Simulation summary

According to r²SCAN, Rb₂NaPoO₆H₃ (space group R3, No. 146) (no spin) has a calculated band gap of 1.51 eV.